At the LAK on r²SCAN geometries level, an O atom (bonded to 2 Ga and 1 Zn; 3.06 Å from the defect) at an O vacancy holding one H (charge -1; as H on metal; the missing O was bonded to 3 Ga; nearest metals Ga at 1.6 Å, Ga at 1.7 Å, Ga at 2.1 Å, Ga at 3.4 Å and Ga at 3.5 Å) in amorphous In-Ga-Zn oxide (In:Ga:Zn = 1:4:1) (remark: such values missed their lab check; a learned potential made the glass; metals trap two of the electrons, and in HSE06 such forms are almost never as stable as charge +1) shows a NQCC C_Q for ¹⁷O of 5.93 MHz.